Calculated properties

* AlN, Al vacancy complexed with a H interstitial (V_Al–Hᵢ), charge -2, atom: N with 3 Al at 1.79 to 1.80 Å, 2.1 Å from the defect: HSE06 ΔSCF on r2SCAN geometries (remark: such values missed their lab check) ΔBE(N 1s) vs. defect-free bulk -2.58 eV
* diamond cubic Si in Fd-3m, interstitial N next to interstitial N, charge 0, atom: N with 3 Si at 1.73 to 1.76 Å, part of the defect: PBEsol ΔSCF on r2SCAN geometries (remark: such values missed their lab check; one k-point can split like atoms by about 0.3 eV) N 1s binding energy minus that of nitrogen substituting for silicon in charge state -1 -0.09 eV
* 4H-SiC, Cl-on-C substitution complexed with a N-on-C substitution (Cl_C–N_C), 4H polytype, charge +2, on the C site with 4 Si at 1.88 to 1.90 Å, atom: N with 3 Si at 1.75 to 1.78 Å, part of the defect: HSE06 ΔSCF on r2SCAN geometries (remark: such values missed their lab check) N 1s binding energy minus that of nitrogen substituting for carbon in charge state +1 -1.48 eV
* clean TiN(100), N atom (in C3H8N; bonded to 2 C, and to Ti of the surface) of the adsorbed product of the step Hf(NEtMe)4 → Hf(NEtMe)3* + NEtMe*, adsorbate coverage of 0.86 per nm²: RPBE ΔSCF on r2SCAN+rVV10 geometries (remark: not checked against measurements; the product may have lower forms; the hole is probably overscreened in this small cell) core-level N 1s binding-energy shift (relative to N bonded to 2 C and Hf in gaseous Hf(NEtMe)4, after adding the adsorbate-free surface's work function) -2.15 eV
* α-cristobalite SiO₂ (101) with silanol number αOH = 4.9 nm⁻² (single silanols), N atom (in a molecule with no bond to the surface; bonded to 2 C and Hf; accepting an H bond from O; one of 4 alike) of intact adsorbed Hf(NEt2)4, adsorbate coverage of 0.61 per nm²: PBEsol ΔSCF on r2SCAN+rVV10 geometries (remark: not checked against measurements; at best metastable, as a reacted form is lower) core-level N 1s binding-energy shift (relative to N bonded to 2 C and Hf in gaseous Hf(NEt2)4) 0.29 eV
* bare Ge(100) in the p(2×2) buckled-dimer reconstruction, N atom (in C9H24HfN3; bonded to 2 C and Hf, and to Ge of the surface; one of 2 alike) of the adsorbed product of the step Hf(NEtMe)4 → Hf(NEtMe)3* + NEtMe*, adsorbate coverage of 0.78 per nm²: PBEsol ΔSCF on r2SCAN+rVV10 geometries (remark: not checked against measurements; the product may have lower forms) XPS chemical shift of N 1s referenced to N bonded to 2 C and one Hf in TEMAHf vapor 0.76 eV
* Al₀.₂₅Ga₀.₇₅N/Si₃N₄ heterostructure formed on the polar surfaces of Al₀.₂₅Ga₀.₇₅N, N atom (bonded to 3 Si at 1.71 to 1.80 Å; 0.0 Å from the defect's centre; 3.2 Å into the amorphous Si3N4 from the interface at the metal face (0001) of Al0.25Ga0.75N) at an N dangling bond (backed by two Si) (charge -1; 3.2 Å into the amorphous Si3N4 from the interface at the metal face (0001) of Al0.25Ga0.75N) in a stack: r2SCAN ΔSCF on HSE06 geometries (remark: atoms' shifts narrowly missed their lab check; one small model of the interface; the defect has rebonded away from its first site; includes this model's interface dipole) ΔEB(N 1s) with respect to the mean EB inside the Al₀.₂₅Ga₀.₇₅N without the defect -0.69 eV
* clean (111) surface of iridium, N atom (in C2H6N; bonded to 2 C, and to Ir of the surface) of reacted ZrCp(NMe2)3 (split into C9H17N2Zr (on Ir) and C2H6N (on Ir)), adsorbate coverage of 0.98 per nm²: PBEsol ΔSCF on r2SCAN+rVV10 geometries (remark: not checked against measurements; other products may be lower) N 1s binding energy shift relative to N bonded to 2 C and Zr in gas-phase CpZr(NMe2)3, with the work function of the adsorbate-free surface added 0.65 eV
* amorphous Al2O3 on amorphous Si3N4, N atom (bonded to 3 Si at 1.65 to 1.71 Å; 4.5 Å into the amorphous Si3N4 from the interface) in a stack: PBEsol ΔSCF on HSE06 geometries (remark: atoms' shifts narrowly missed their lab check; one small model of the interface) core-level shift (CLS) of N 1s from its mean binding energy at interior sites of the amorphous Si₃N₄ -0.69 eV, initial-state N 1s core-level shift with respect to the average line position inside the a-Si₃N₄ -0.81 eV, screening contribution to the N 1s binding energy shift relative to the average in the amorphous Si₃N₄ interior 0.12 eV
* 2H-WS2 in P63/mmc, N on S's site next to a vacancy of S, 2H polytype, at the measured lattice, charge +1, atom: N with 3 W at 1.94 Å, part of the defect: r2SCAN ΔSCF (remark: such values missed their lab check) N 1s binding energy minus that of nitrogen substituting for sulfur in charge state -1 2.45 eV, initial-state term of ΔEB(N 1s) (reference: N on the S site, defect charge -1) 2.37 eV, final-state screening term in ΔEB(N 1s) relative to N_S(q = -1) 0.08 eV
* a-InGaZnO₄ (6.9 OH/nm²), N atom (in a molecule with no bond to the surface; bonded to H and 2 Si; accepting an H bond from O, donating an H bond to O) of intact adsorbed SiMe3(NHSiMe3), adsorbate coverage of 0.86 per nm²: PBEsol ΔSCF on r2SCAN+rVV10 geometries (remark: not checked against measurements; one small patch, and a learned potential made the glass; the surface is metastable, as it has a lower form) core-level N 1s binding-energy shift (relative to N bonded to H and 2 Si in gaseous SiMe3(NHSiMe3)) -0.59 eV
* SiO2 on the polar faces of GaN, N atom (bonded to 4 Ga at 1.92 to 1.99 Å; 2.4 Å from the defect's centre; 6.0 Å into the GaN from the interface at the N face (000-1) of GaN) at interstitial H (charge -1; 4.6 Å into the GaN from the interface at the N face (000-1) of GaN) in a stack: r2SCAN ΔSCF on HSE06 geometries (remark: atoms' shifts narrowly missed their lab check; one small model of the interface) N 1s binding energy shift with respect to the same atom without the defect -0.53 eV
* nitrided SiO2 on 4H-SiC(11-20), N atom (bonded to 3 Si at 1.73 to 1.88 Å; 1.9 Å from the defect's centre; 0.9 Å into the 4H-SiC from the interface) at a Si dangling bond (backed by two C and one N) (charge -1; 0.4 Å into the 4H-SiC from the interface) in a stack: r2SCAN ΔSCF on HSE06 geometries (remark: atoms' shifts narrowly missed their lab check; one small model of the interface) N 1s binding energy shift with respect to the same atom without the defect -1.21 eV
* a-Al₂O₃ (7.2 OH/nm²), N atom (in C6H19AlN3; bonded to 2 C and Al; accepting an H bond from O) of reacted Al(NMe2)3 (turned into C6H19AlN3 (with H from the slab, on Al and O)), adsorbate coverage of 0.90 per nm²: r2SCAN ΔSCF on r2SCAN+rVV10 geometries (remark: not checked against measurements; one small patch, and a learned potential made the glass; the surface is metastable, as it has a lower form; other products may be lower) N 1s CLS (reference: N bonded to 2 C and Al in gas-phase Al(N(CH3)2)3) -0.07 eV, initial-state part of the N 1s shift (relative to N bonded to 2 C and Al in gaseous Al(NMe2)3) 0.63 eV, final-state (screening) part of the N 1s shift (relative to N bonded to 2 C and Al in gaseous Al(NMe2)3) -0.70 eV
* clean NiSi(010) surface (indexed in Pnma with b as the shortest axis), N atom (bonded to 3 F, and to Ni of the surface) of intact adsorbed NF3, adsorbate coverage of 0.89 per nm²: RPBE ΔSCF on r2SCAN+rVV10 geometries (remark: not checked against measurements; the thin slab distorts; the surface is metastable, as it has a lower form; at best metastable, as a reacted form is lower) N 1s binding energy shift relative to N bonded to 3 F in gas-phase NF₃, with the work function of the adsorbate-free surface added -4.33 eV
* cubic BN in F4̄3m, no. 216, native B interstitial (Bᵢ), charge +1, atom: N with 4 B at 1.43 to 1.63 Å, 1.4 Å from the defect: r2SCAN ΔSCF (remark: such values missed their lab check) ΔBE(N 1s) vs. defect-free bulk 0.90 eV, initial-state N 1s binding-energy shift with respect to the pristine crystal 0.96 eV, ΔEB(N 1s) due to final-state effects (vs. the pristine host) -0.06 eV
* clean RuAl(110), N atom (in C8H24N4Ta; bonded to 2 C and Ta; N-C 1.45 to 1.46 Å, N-Ta 2.01 Å) of reacted Ta(NMe2)5 (split into C8H24N4Ta (on Al and Ru), C2H5N (on Al and Ru) and H (on Ru)), adsorbate coverage of 1.00 per nm²: PBEsol ΔSCF on r2SCAN+rVV10 geometries (remark: not checked against measurements; other products may be lower) N 1s XPS chemical shift vs. the mean for inequivalent N atoms bonded to 2 C and Ta in gas-phase Ta[N(CH3)2]5 (adsorbate-free surface work function added) 0.31 eV
* metal-insulator-metal stack of amorphous HfO₂ and amorphous SiO₂ with TiN(001) electrodes (oxygen excess of 1.7 nm⁻²), N atom (bonded to 6 Ti at 2.09 to 2.13 Å; 3.0 Å from the defect's centre; 2.1 Å into the electrode from the electrode's outer plane against the amorphous HfO2) at O on N's site (4.2 Å into the electrode from the electrode's outer plane against the amorphous HfO2) in a stack: PBEsol ΔSCF on r2SCAN geometries (remark: atoms' shifts narrowly missed their lab check; one small model of the interface) N 1s binding energy shift with respect to the same atom without the defect 0.09 eV, initial-state term of ΔEB(N 1s) relative to the same atom in the defect-free model 0.08 eV, final-state term of ΔEB(N 1s) relative to the same atom in the defect-free model 0.01 eV
* GaAs, N-on-As substitution complexed with a H interstitial (N_As–Hᵢ), charge +1, atom: N with 1 H at 1.03 Å and 3 Ga at 2.07 Å, part of the defect: r2SCAN ΔSCF (remark: such values missed their lab check; one k-point can split like atoms by about 0.3 eV) N 1s binding energy minus that of nitrogen substituting for arsenic in charge state 0 0.81 eV, initial-state term of ΔEB(N 1s) (reference: N on the As site, defect charge 0) 0.25 eV, final-state screening term in ΔEB(N 1s) relative to N_As(q = 0) 0.56 eV
* clean CoSi₂(111) with the surface stacking sequence Si/Co/Si, N atom (in N2; bonded to N) of reacted N2O (split into N2 (on Co) and O (on Si)), adsorbate coverage of 0.91 per nm²: RPBE ΔSCF on r2SCAN+rVV10 geometries (remark: not checked against measurements; other products may be lower) N 1s core-level shift vs. N-bonded N in gaseous N₂O (adsorbate-free surface work function added to the binding energy) -4.74 eV
* bare Ru(0001), N atom (in C8H24N4Ta; bonded to 2 C and Ta, and to Ru of the surface; N-C 1.46 Å, N-Ta 2.32 Å, N-surface Ru 2.15 Å) of reacted Ta(NMe2)5 (split into C8H24N4Ta (on Ru) and C2H6N (on Ru)), coverage 0.99 per nm²: r2SCAN ΔSCF on r2SCAN+rVV10 geometries (remark: not checked against measurements; other products may be lower) N 1s XPS chemical shift vs. the mean for inequivalent N atoms bonded to 2 C and Ta in gas-phase Ta[N(CH3)2]5 (adsorbate-free surface work function added) 0.71 eV, initial-state part of the N 1s shift (relative to N bonded to 2 C and Ta in gaseous Ta(NMe2)5, the mean over its unlike such atoms, after adding the adsorbate-free surface's work function) 2.91 eV, final-state (screening) part of the N 1s shift (relative to N bonded to 2 C and Ta in gaseous Ta(NMe2)5, the mean over its unlike such atoms, after adding the adsorbate-free surface's work function) -2.20 eV
* amorphous HfO2 between TiN(001) electrodes with 5.2 more O per nm², N atom (bonded to 5 Ti at 2.06 to 2.10 Å; 3.0 Å from the defect's centre; 4.3 Å into the electrode from the electrode's outer plane) at an N vacancy (4.3 Å into the electrode from the electrode's outer plane) in a stack: PBEsol ΔSCF on r2SCAN geometries (remark: atoms' shifts narrowly missed their lab check; one small model of the interface; the stack has a lower, rebuilt form; includes a wider rearrangement of the stack) N 1s binding energy shift with respect to the same atom without the defect -0.65 eV, initial-state term of ΔEB(N 1s) relative to the same atom in the defect-free model -0.54 eV, final-state term of ΔEB(N 1s) relative to the same atom in the defect-free model -0.11 eV
* bare (001) surface of C54-TiSi₂, N atom (in N2; bonded to N) of reacted N2O (split into N2 (on Ti) and O (on Si and Ti)), adsorbate coverage of 0.64 per nm²: PBEsol ΔSCF on r2SCAN+rVV10 geometries (remark: not checked against measurements; the thin slab distorts; the surface is metastable, as it has a lower form; other products may be lower) N 1s core-level shift vs. N-bonded N in gaseous N₂O (adsorbate-free surface work function added to the binding energy) -5.78 eV
* beta-Si₃N₄, P-on-N substitution (P_N), charge 0, on the N site with 3 Si at 1.73 to 1.74 Å, atom: N with 3 Si at 1.75 Å, 4.8 Å from the defect: HSE06 ΔSCF on r2SCAN geometries (remark: such values missed their lab check) N 1s core-level shift relative to the same site in the perfect crystal 0.19 eV, N 1s XPS chemical shift vs. the mean of all nitrogen sites in the defect-free crystal 0.30 eV